surface reaction Ru(acac)2(CO)2* -> Ru(CH3C(O)CHC(CH2)O)(acac)(CO)2* + H* on the (10-15) surface of Ru precovered with 5.9 NH per nm², 1.69 nm² cell, acac: acetylacetonate
functional: optB88-vdW//rev-vdW-DF2
remark: the same calculation in rev-vdW-DF2 missed its lab check on clean surfaces' barriers; the search may have missed a lower arrangement of the layer
activation energy (Ea) relative to the adsorbed reactant state: 0.87 eV
transition-state energy relative to the gas-phase reactant: -1.50 eV

non-crystalline In-Zn oxide of metal composition In:Zn = 2:1, O atom (bonded to 2 In and 1 Zn at 1.90 to 2.07 Å), melt-quench model no. 5, without defects
functional: HSE06 on r2SCAN geometries
remark: such values missed their lab check; a learned potential made the glass
¹⁷O quadrupole coupling C_Q (eQV_zz/h): 5.93 MHz

adsorbed layer of Cl atoms on Al-terminated Ni2Al3(10-11), periodic surface cell of 1.21 square nanometres
functional: rev-vdW-DF2
remark: not checked against measurements
mean energy of formation per adsorbate from Cl2(g) at 0.8 per nm²: -2.93 eV
mean energy of formation per adsorbate from Cl2(g) at 4.1 per nm²: -2.78 eV
mean energy of formation per adsorbate from Cl2(g) at 5.8 per nm²: -2.64 eV
mean energy of formation per adsorbate from Cl2(g) at 8.3 per nm²: -2.48 eV
mean energy of formation per adsorbate from Cl2(g) at 9.9 per nm²: -2.38 eV
mean energy of formation per adsorbate from Cl2(g) at 10.8 per nm²: -2.27 eV

α-cristobalite SiO2(101) with 4.9 Q³ silanols/nm², V atom (in C4H13N2OV; bonded to 2 N and O, and to O of the surface) of the adsorbed product of the step O-V(NMe2)3* + H2O → O-V(NMe2)2(OH)* + HNMe2 (earlier: V(NMe2)4 binds at O-H and loses NMe2 as HNMe2), adsorption density 0.61 nm⁻²
functional: HSE06 ΔSCF on r2SCAN+rVV10 geometries
remark: its lab check passed, but had no case like this; its calibration, in a metal, may not carry over; the product may have lower forms; less sure, as electrons probably drifted into a level that the hole pulls down; about the mean of a spin-split line; less sure for a transition metal in a compound
EB(V 2p3/2) (adsorbate-free surface E_vac = 0, calibrated to one experimental line): 520.37 eV

amorphous oxide with a metal composition of In:Ga:Zn = 1:2:1, O atom (neighbours Ga at 1.84 Å (which has 4 O), Ga at 1.90 Å (5 O), In at 2.39 Å (5 O)), melt-quench model no. 6, without defects, 1 eV smearing, energy calibration from the experimental ZnO peak position
functional: r2SCAN with half a core hole
remark: not checked against measurements; a learned potential made the glass
O K-edge XANES peak height (absolute cross section, peak 1 of 2): 1.11 Mb
σ_abs at O K-edge peak 2 of 2: 0.50 Mb

monoclinic ZrO2 [P21/c], interstitial W
functional: DD-RSH-CAM
remark: a lower state may be missing; spin-orbit coupling matters here, and is left out; less sure for a partly filled d or f shell; this method missed its lab check
(0/2−) level relative to the valence band maximum: 5.64 eV
(0/2−) level's depth below the conduction band minimum: 0.69 eV

amorphous oxide with a metal composition of In:Ga:Zn = 2:1:3, Zn atom (bonded to 4 O; 3.96 Å from the defect) at an O vacancy (charge 0; the missing O was bonded to 2 In, 1 Ga and 1 Zn; nearest metals In at 1.7 Å, Zn at 1.9 Å, Ga at 2.1 Å, In at 2.7 Å and Zn at 3.7 Å)
functional: r2SCAN
remark: such values missed their lab check; a learned potential made the glass
⁶⁷Zn C_Q: 24.8 MHz
asymmetry ηQ of the quadrupole coupling tensor: 0.27

GaSb(110) surface without adsorbates, reaction PH3(g) → PH2* + H* (dissociative adsorption; PH2 goes to the Ga atom and H to the Sb atom) at two bonded surface atoms (bare Ga and bare Sb), 1.58 nm² simulation cell
functional: rev-vdW-DF2//r2SCAN+rVV10
remark: not checked against measurements
adsorption energy of the reactant before it reacts (negative values mean binding): -0.63 eV
ΔE_rxn from the separated reactants to the product: 0.05 eV
reaction energy at the most stable site found, from separated reactants to product: -0.29 eV

β-Ga2O3 (010) surface without adsorbates, Si atom (in C4H12N2Si; bonded to 2 N, and to 2 O of the surface) of reacted SiH(NMe2)3 (split into C4H12N2Si (on Ga and O), H (on Ga) and C2H6N (on Ga)), adsorption density 0.73 nm⁻²
functional: r2SCAN+rVV10
remark: the surface is metastable, as it has a lower form; other products may be lower
shortest Si–N bond length: 1.69 Å
maximum bond distance r_max(Si–N): 1.81 Å
min. Si-O bond length (to surface): 1.63 Å
longest Si–O bond length to the surface: 1.64 Å
Δz above the uppermost heavy atom of the adsorbate-free surface: 1.1 Å

clean InAs(110), reaction H2Se(g) → SeH* + H* (dissociative adsorption; SeH goes to the In atom and H to the As atom) at two bonded surface atoms (bare In and bare As), 1.57 nm² cell
functional: HSE06-D3(BJ)//r2SCAN+rVV10
remark: not checked against measurements
adsorption energy of the reactant before it reacts (negative values mean binding): -0.96 eV
ΔE_rxn from the separated reactants to the product: -1.21 eV

ZnO, v_O–S_O, charge +1, spin 1/2, about Cs symmetry, nucleus: O with 4 Zn at 1.93 to 2.00 Å, 3.71 Å from the atom with the most spin, mean of 2 alike
functional: r2SCAN on HSE06 geometries
remark: this charge is never the stable one
e²qQ/h for ¹⁷O: -0.85 MHz
N↑ − N↓ in the atom's Voronoi cell: 0.023 electrons

the aqueous cleavage of the Si-Ge bond of SiH3-GeH3 (a cluster model of SiGe) by F⁻ with NH4⁺, 3 further explicit waters, etchant at 1 mol/L, its parts already together, associative path
functional: r2SCAN-D4/SMD//B3LYP-D4
remark: this method missed its lab check
product-complex free energy at 25 °C, referenced to the free reactants: -13.4 kJ mol⁻¹

Hf2Si2O5N2 (amorphous), reaction Hf-N + HCl → Hf-Cl + H-N of one molecule with one Hf-N bond, local geometry of one 2.01 Å bond selected for an energetically low transition state: target Hf linked to 3 O and 2 N, outgoing N to 4 Hf with back bonds at 96°, 103° and 151° to the reacting bond
functional: PBE0-D3(BJ) on r2SCAN+rVV10 geometries
remark: the same calculation in r2SCAN+rVV10 missed its lab check on reaction energies; a learned potential made the glass; other bonds change too; the search is unsure in glasses with a metal; the molecule falls apart with no barrier; the attacked bond doesn't fully break
ΔE_rxn (vs. free molecule + empty glass, negative = favourable): -1.30 eV

W2C [#162], Ca diffusion via vacancies, substitutional on the W site, paired with V_W
functional: RPBE on r2SCAN geometries
remark: not checked against measurements
binding energy of the solute–vacancy pair (positive values mean binding): 0.50 eV

HfZrO4 [Pc], Al on Hf's site next to Ta on Hf's site, polar orthorhombic phase, Hf and Zr in alternate (001) planes, charge -1, spin 1/2, about C1 symmetry, nucleus: Hf with 7 O at 2.04 to 2.26 Å, 3.78 Å from the atom with the most spin
functional: DD-PBE0 on HSE06 geometries
remark: hardly checked against measurements for such a metal; the isotropic part lacks core polarization
¹⁷⁷Hf isotropic hyperfine parameter a_iso: 2.39 MHz
¹⁷⁷Hf anisotropic hyperfine parameter b (A∥ = a + 2b): 0.41 MHz

bare Mo(110) surface, ordered monolayer of the phosphonic acid C7H9O3P (R-PO(OH)2 → RPO3H* + ½ H2, R = benzyl), Γ = 4.77 molecules nm⁻², 2/cell
functional: BEEF-vdW on rev-vdW-DF2 geometries
remark: this kind of calculation missed its lab check; such changes were mostly too negative
change in work function after coating (Δφ): -2.15 eV